DFT results

Within DFT-PBEsol, a Sn dopant on a Si site (SnSi) in Ti2CSi MAX phase (1 in 8) is found to have a near-Fermi-level density of states (DOS, window half-width ≈ 0.4 eV) of 0.373 states/eV per atom. Within DFT-PBEsol, a neutral Ba interstitial (Ba_i) in ordered Ba0.5Sr0.5Zn (P4/mmm) (32-atom cell) is found to have a near-Fermi-level density of states (DOS, window half-width ≈ 0.4 eV) of 0.751 states/eV per atom. ZrAgCu (P-6m2) was studied in DFT-r2SCAN, where its near-Fermi-level density of states (DOS, window half-width ≈ 0.4 eV) equals 0.623 states/eV per atom. Neutral Ti on the Zr site (TiZr) (site 1 of 2) in Zr2TiRuN4 (P2_1/m) (32-atom cell) was studied in r2SCAN+rVV10, where its near-Fermi-level density of states (DOS, window half-width ≈ 0.4 eV) equals 0.257 states/eV per atom. Within DFT-PBEsol, CoPt2Cu4 (P1) is found to have a near-Fermi-level density of states (DOS, window half-width ≈ 0.4 eV) of 0.759 states/eV per atom, a spin polarization ratio near the Fermi energy of -50.82 %, a largest single-site spin moment (m_max) of 1.700 μ_B and an enthalpy of mixing ΔH_mix from the R3 end members Pt3Cu4 and Co3Cu4 of -14.86 meV/atom. MnFeAu4Zn2 (P4/mmm) was studied in BEEF-vdW, where its near-Fermi-level density of states (DOS, window half-width ≈ 0.4 eV) equals 0.515 states/eV per atom, its spin polarization ratio near the Fermi energy equals -45.31 %, its largest single-site spin moment (m_max) equals 3.773 μ_B and its μ_orb of the most magnetic element equals -0.014 μ_B. Within DFT-PBEsol, a Zn dopant on an In site (ZnIn) in DyCu4In (F-43m) (1 in 4) is found to have a near-Fermi-level density of states (DOS, window half-width ≈ 0.4 eV) of 1.172 states/eV per atom, a spin polarization ratio near the Fermi energy of -73.16 %, a M_tot per cell of 19.63 μ_B and a largest single-site spin moment (m_max) of 4.756 μ_B. A Fe dopant on a Co site (FeCo) in filled skutterudite Co4SnSb12 (1 in 8) was studied in DFT-HSE06, where its near-Fermi-level density of states (DOS, window half-width ≈ 0.4 eV) equals 0.227 states/eV per atom. Co7P4 (P-6m2) was studied in optPBE-vdW, where its near-Fermi-level density of states (DOS, window half-width ≈ 0.4 eV) equals 1.028 states/eV per atom, its spin polarization ratio near the Fermi energy equals -23.14 % and its largest single-site spin moment (m_max) equals 0.704 μ_B. The neutral C vacancy (VC) (next to 1 Ta and 5 Ti) in TaTi3C4 (Cmmm) (48-atom cell) was studied in DFT-r2SCAN, where its near-Fermi-level density of states (DOS, window half-width ≈ 0.4 eV) equals 0.224 states/eV per atom. Within DFT-PBEsol, Ta19MoNb4C12 (P3m1) is found to have a near-Fermi-level density of states (DOS, window half-width ≈ 0.4 eV) of 0.331 states/eV per atom. Within mBEEF, a Sr dopant on a Ca site (SrCa) in CaYPd6 (P4/mmm) (1 in 4) is found to have a near-Fermi-level density of states (DOS, window half-width ≈ 0.4 eV) of 0.708 states/eV per atom. The neutral C interstitial (C_i) in Ti3MoSi4 (Pmmm) (32-atom cell) was studied in DFT-HSE06, where its near-Fermi-level density of states (DOS, window half-width ≈ 0.4 eV) equals 0.410 states/eV per atom. Within TM, Hf3RhCo2 (P4/mmm) is found to have a near-Fermi-level density of states (DOS, window half-width ≈ 0.4 eV) of 0.675 states/eV per atom, a spin polarization ratio near the Fermi energy of 34.36 % and a largest single-site spin moment (m_max) of 1.301 μ_B. Within DFT-PBEsol, a neutral Au-on-Ca antisite (next to 2 Au and 14 Zn) in Ca3Au2Zn9 (C2/m) (28-atom cell) is found to have a near-Fermi-level density of states (DOS, window half-width ≈ 0.4 eV) of 0.374 states/eV per atom. Within TM, a Sb dopant on a S site (SbS) (site 7 of 10) in HfZr3NbS10 (P3m1) (1 in 30) is found to have a near-Fermi-level density of states (DOS, window half-width ≈ 0.4 eV) of 0.272 states/eV per atom.